First-principles data

HSE06 gives the (101) face of ScBaAs in P4/nmm (15.9 Å film) a DOS within ~0.2 eV of E$_{F}$ of 0.662 states/eV per atom.